DFT results

rev-vdW-DF2//r2SCAN+rVV10 gives the reaction [C4H9S]* + Ru(tmm)(CO)3 → [C4H9S]Ru(tmm)(CO)2* + CO (Ru(tmm)(CO)3 = tricarbonyl(trimethylenemethane)ruthenium) at a full inhibitor layer of butanethiol (bound by BuSH → C4H9S* + ½ H2; 6.1 per nm²) on pristine Co(0001) (1.47 nm² cell) (remark: not checked against measurements; from a constrained structure, not a true saddle) an apparent activation energy relative to the separated reactants of 7.64 eV and an energy barrier with respect to the adsorbed state of 7.87 eV. HSE predicts that an O vacancy with extra H and F, near the a-Al2O3/a-InGaZnO4 interface (0.7 Å into the amorphous InGaZnO4 from interface 2) (remark: one site in one model; a lower structure may be missing; an unsure charge correction; not checked against measurements) has a reaction energy for passivation with H2 and F2 molecules as sources and sinks of atoms (negative if exothermic), EF at mid-gap of amorphous InGaZnO4 of -5.82 eV and a passivation reaction energy (negative if exothermic) from HF (Fermi level at mid-gap of amorphous InGaZnO4) of -2.91 eV. r2SCAN ΔSCF predicts that the (C_Al + Vac_O) complex in α-aluminium oxide (charge +1, atom: Al with 5 O at 1.81 to 1.94 Å, 2.0 Å from the defect) (remark: such values missed their lab check, which had only other elements) has an Al 2p core-level shift relative to the perfect crystal of 0.77 eV, an initial-state Al 2p binding-energy shift with respect to the pristine crystal of 0.89 eV and a screening contribution to the Al 2p binding-energy shift with respect to the pristine crystal of -0.12 eV. r²SCAN gives a Ga atom (bonded to 5 O; to 6 O without the defect; 1.98 Å from the defect) at an O vacancy (charge 0; the missing O was bonded to 4 Ga; nearest metals Ga at 1.4 Å, Ga at 2.0 Å, Ga at 2.1 Å, Ga at 2.2 Å and Ga at 3.4 Å) in am-Ga2O3 (remark: such values missed their lab check; a learned potential made the glass) a C_Q(⁷¹Ga) of -19.6 MHz and an asymmetry parameter η of the electric field gradient tensor of 0.06. r2SCAN+rVV10//rev-vdW-DF2 gives Ta(HBr)NBr3 adsorbed on the N-terminated (10-11) surface of ε-TaN (remark: the same calculation in rev-vdW-DF2 missed its lab check; some starts fell apart, so it may be short-lived) a formation energy referenced to solid Ta and gas-phase HBr, NH3 and H2 of -7.93 eV. rev-vdW-DF2//r2SCAN+rVV10 gives the reaction [C6H4N3]* + MoO2Cl2 → Cl* + [C6H4N3]MoO2Cl* at a full inhibitor layer of benzotriazole (bound by benzotriazole → C6H4N3* + ½ H2; 5.0 per nm²), less one molecule per cell, on bare TiN(100) surface (1.78 nm² cell) (remark: not checked against measurements; an unconfirmed saddle; its electronic state is in doubt) an energy barrier with respect to the adsorbed state of 1.77 eV. LAK ΔSCF on r2SCAN geometries predicts that a Zn atom (neighbours O at 1.92, 1.99 and 2.00 Å; H at 1.58 Å; nearest metal In at 3.02 Å; 1.58 Å from the defect) at an O vacancy holding one H (charge -1; as H on metal; the missing O was bonded to 1 In, 1 Ga and 2 Zn; nearest metals Zn at 1.6 Å, In at 2.0 Å, In at 2.2 Å, Zn at 2.3 Å and Ga at 3.0 Å) in amorphous indium gallium zinc oxide with an atomic ratio of In:Ga:Zn = 4:2:3 (remark: not checked against measurements; a learned potential made the glass; it may ionize in a larger cell; metals trap two of the electrons, and in HSE06 such forms are almost never as stable as charge +1; without the cell's charged background, about 0.2 eV higher per unit of positive charge) has a Zn 2p binding energy relative to the average for zinc in the defect-free film of -0.13 eV. DD-RSH-CAM gives a Zn_Al center in monoclinic Al7BN8 in Cm (an ordered alloy, on the 4b site with 4 N neighbours at a mean 1.90 Å) (remark: a charge may not be stable; the carriers may be the host's own; a further charge may be stable; this method missed its lab check) a lower end of the stable charge-state range of -3 e. r2SCAN+rVV10 predicts that a full inhibitor layer of benzotriazole (bound by benzotriazole → C6H5N3*) on bare W(110) (1.48 nm² cell, 2.0 molecules per nm²) (remark: this method missed its lab check on layers' densities and losses; sensitive to the site) has a mean ΔE_rxn per molecule of -5.77 eV and a reaction energy of re-inserting the least stable molecule into the layer of -4.88 eV. HSE06 on r2SCAN geometries predicts that an O atom (bonded to 1 In and 4 Zn; 2.64 Å from the defect) at an O vacancy holding one H (charge -1; as H on metal; the missing O was bonded to 2 In and 2 Zn; nearest metals Zn at 1.8 Å, In at 2.0 Å, In at 2.3 Å, Zn at 2.4 Å and Zn at 3.3 Å) in amorphous In-Zn-O with In:Zn = 1:3 (remark: such values missed their lab check; a learned potential made the glass; it may ionize in a larger cell; metals trap two of the electrons, and in HSE06 such forms are almost never as stable as charge +1) has a ¹⁷O quadrupolar coupling constant C_Q of -3.14 MHz. r2SCAN on HSE06 geometries gives the (B_Ge + Vac_Si) complex in zincblende Si0.5Ge0.5 in F-43m (an ordered alloy, charge -1, spin 1, about C3v symmetry) (remark: the ground state is unsure) an integrated spin density summed over all B sites of 0.00 electrons, an integrated spin density summed over all Ge sites of 1.32 electrons and an integrated spin density summed over all Si sites of 0.68 electrons. RPBE ΔSCF on r2SCAN+rVV10 geometries predicts that a Cl atom (in Cl3Si; bonded to Si; one of 2 alike) of reacted SiCl4 (split into Cl3Si (on Cu) and Cl (on Cu)) on bare Cu(111) surface (coverage 1.14 per nm²) (remark: its lab check passed, but had no case like this; other products may be lower) has a BE(Cl 2p3/2) relative to the Fermi edge with single-line experimental calibration of 199.00 eV. r2SCAN+rVV10 predicts that an unsupported (001) nanosheet comprising 8 cationic layers of t-HfO2 (P42/nmc) (indexed on a 3.6 × 3.6 × 5.2 Å cell, with 2 × (O replaced by 2 F) on each face per 25 Å² cell) (remark: not checked against measurements) has a ΔE_bulk of the parent phase relative to the m-phase (P21/c) of 127.8 meV per cation. r2SCAN+rVV10 predicts that SiMe2(NMe2)2 adsorbed on α-cristobalite SiO2(101) with 2.4 OSiMe3 and 2.4 OH per nm² (coverage 0.61 per nm², intact) (remark: one of several forms of this termination) has a slab deformation energy of 0.57 eV, an adsorbate contribution to the deformation energy of 0.14 eV, an interaction energy of adsorbate and substrate frozen in their adsorbed geometries of -1.36 eV and a ΔEc,nl on adsorption (nonlocal dispersion term) of -0.76 eV. RPBE//rev-vdW-DF2 predicts that Ru(PF2)(ads) → Ru(ads) + PF2(ads) on Ru(0001) (remark: the saddle has no imaginary mode on a rigid slab) has an activation energy (Ea) relative to the adsorbed reactant state of 0.46 eV. PBEsol (partly with r2SCAN force constants) + T-matrix and Boltzmann transport gives a Ge_P center in zincblende aluminium phosphide in F-43m (charge -1, no free-carrier scattering, 1e20 defects/cm³) (remark: the same calculation in r2SCAN missed its lab check on dopants that give free carriers) a mean inverse phonon lifetime at 1 THz from the defect mass difference alone of 0.11 ns⁻¹, a mean inverse phonon lifetime at 1.5 THz from the defect mass difference alone of 0.73 ns⁻¹, a mean inverse phonon lifetime at 2 THz from the defect mass difference alone of 3.5 ns⁻¹, a mean inverse phonon lifetime at 3 THz from the defect mass difference alone of 58 ns⁻¹, a mean inverse phonon lifetime at 4 THz from the defect mass difference alone of 37 ns⁻¹ and a mean inverse phonon lifetime at 6 THz from the defect mass difference alone of 23 ns⁻¹. rev-vdW-DF2//r2SCAN+rVV10 predicts that WCl5 adsorbed on Si(100)-(2×1), with one H on each dimer atom (coverage 0.85 per nm², intact) (remark: not checked against measurements) has an adsorption energy, defined as E(adsorbate/surface) − E(surface) − E(free adsorbate) of -0.74 eV. r²SCAN predicts that a Ga atom (neighbours O at 1.79, 1.85, 1.86 and 1.88 Å; nearest metal Ga at 2.99 Å; 2.33 Å from the defect) at interstitial H (charge +1; as a hydroxyl; nearest metals Ga at 2.3 Å, Zn at 2.6 Å, Zn at 2.7 Å, Ga at 2.9 Å and In at 3.1 Å) in amorphous InGaZnO4 of low density (5.53 g/cm³) (remark: such values missed their lab check; a learned potential made the glass) has a C_Q(⁷¹Ga) of -18.4 MHz and an asymmetry parameter η of the electric field gradient tensor of 0.44. r2SCAN+rVV10 gives the reaction H2O(g) → O(surface) + H2(g) on monolayer MoS2, after adsorbing 0.7 O per nm² (1.40 nm² cell) (remark: not checked against measurements) a mean ΔE_rxn from zero up to this coverage of 1.93 eV. PBE0-D3(BJ) predicts that the gas-phase reaction TeH(SMe) → TeH + SMe (remark: not checked against measurements; spin-orbit coupling is treated only roughly) has a bond dissociation enthalpy at 298 K of 204.8 kJ mol⁻¹ and a ΔrS(298 K, 1 bar) of 133 J/(mol K). RPBE//rev-vdW-DF2 predicts that the reaction MoO2(acac)* → MoO(acac)* + O* on Mo(110) (acac: acetylacetonate) (remark: the barrier may be too low, as DFT didn't follow the whole path; the top lies below the separated reactants or products) has an activation energy (Ea) relative to the adsorbed reactant state of -0.18 eV. scalar-relativistic ωB97M-V gives a single gas-phase pair of neutral K and Sr atoms (lowest electronic state found, head-on collision, by centre-of-mass energy) (remark: not checked against measurements) a minimum internuclear distance at a collision energy of 1 eV of 2.976 Å, a minimum internuclear distance at a collision energy of 3 eV of 2.371 Å, a minimum internuclear distance at a collision energy of 10 eV of 1.846 Å, a minimum internuclear distance at a collision energy of 30 eV of 1.468 Å, a minimum internuclear distance at a collision energy of 100 eV of 1.101 Å and a minimum internuclear distance at a collision energy of 300 eV of 0.817 Å. ωB97M-V/C-PCM//B3LYP-D4 gives the aqueous exchange reaction with reactants CH3COOH + Si(NH2)3(N(SiH3)2) and products Si(NH2)3(OC(O)(CH3)) + SiH3(NHSiH3) (undissociated molecules at 1 mol/L in pure water, no explicit solvent) (remark: checked against only a few measurements) a ΔG_rxn at 25 °C of -28.6 kJ mol⁻¹. GGA-PBEsol predicts that (20-23)[1-210] symmetric tilt grain boundary in hcp Zr (remark: the same calculation in r2SCAN missed its lab check; may depend on the cell's size) has a grain boundary energy per unit area of 0.504 J/m^2. rev-vdW-DF2//r2SCAN+rVV10 gives MoCl5 adsorbed on a full inhibitor layer of acetylacetone (enol) (bound by Hacac + OH* → C5H7O2* + H2O; 2.0 per nm²) on a-TiO2 with an OH site density of 4.1 sites/nm² (1.46 nm² cell) (remark: not checked against measurements; includes a rearrangement of the surface; one patch of a glass that a learned potential made) an adsorption energy for molecular (undissociated) adsorption, negative if favourable of -0.74 eV. GGA-PBEsol predicts that Hf on Co's site in fluorite-type CoSi2 in Fm-3m (remark: not checked against measurements) has a V_rel of 15.5 Å³, a lower bound over defect orientations of the formation energy change per unit tensile biaxial strain in the (001) plane of -451 meV/%, a max. slope of formation energy vs. (001) in-plane biaxial tensile strain across orientational variants of the defect of 5 meV/%, a dE_f/dε for uniaxial stress ∥ [100] (ε > 0 in tension, min. over orientations) of -140 meV/% and a rate of change of the formation energy with uniaxial-stress tensile strain along [100], highest value over orientations of 143 meV/%. TASK predicts that near-interface oxygen vacancy in a-ZrO2/a-Al2O3 (1.8 Å into the amorphous ZrO2 from interface 1, at a site bonded to 4 Zr) (remark: one site in one model; the glass itself may hold the carrier; the same calculation in HSE06 missed its lab check) has a +1/0 trap level above the valence band edge of amorphous ZrO2 of 4.16 eV. LDA on r2SCAN geometries gives 1/3[2-1-10](0001) slip in hexagonal hafnium metal in P63/mmc (remark: not checked against measurements) a γus (normal relaxation only) of 596 mJ/m². DFT-LDA gives wurtzite Al0.75Sc0.25N with P on 8.33% of the anion sites (stress-free, one quasi-random Al36Sc12P4N44 cell) (remark: the same calculation in r2SCAN+rVV10 missed its lab check) an in-plane optical dielectric constant (perpendicular to c) of 5.78 and an εzz^∞ (z ∥ c) of 6.32. r²SCAN predicts that interstitial hydrogen in amorphous indium gallium zinc oxide (In:Ga:Zn = 5:1:6) (charge +1, as a hydroxyl whose O is bonded to In at 2.24 Å, In at 2.25 Å, Zn at 2.27 Å, with the next O 2.44 Å from H) (remark: a learned potential made the glass; this method's wavenumbers just missed their lab check) has a harmonic O-H stretching frequency of 3677 cm-1, an O–H bond distance of 0.970 Å and a QTAIM charge of H of 0.56 e. r2SCAN on HSE06 geometries predicts that the (N_O + Vac_La) complex in hexagonal lanthanum(III) oxide in P-3m1 (charge +1, spin 1/2, on the O site with 4 La at a mean 2.39 Å, about C1 symmetry, nucleus: La with 6 O at 2.34 to 2.56 Å and 1 N at 3.26 Å, 3.26 Å from the atom with the most spin) (remark: the isotropic part lacks core polarization) has an A_iso(¹³⁹La) of -3.51 MHz and an anisotropic HF constant b of ¹³⁹La (defined by A∥ = a + 2b) of 0.99 MHz. LC-ωPBE-D3(BJ)/SMD//B3LYP-D4 predicts that Si cluster model Si(SiH3)3-H undergoing Si-H oxidation by HOCl in water (3 further explicit waters, etchant at 1 mol/L, one-step oxidation) (remark: this method missed its lab check; B3LYP-D4 and ωB97M-V disagree, so the saddle may be misplaced) has a Gibbs free energy of activation ΔG‡ at 25 °C for the greatest climb from the reactants or any previously reached minimum of 170.2 kJ mol⁻¹ and a log10 of the pseudo-first-order Eyring rate constant per bond in s⁻¹ at 25 °C and 1 mol/L etchant of -17.0.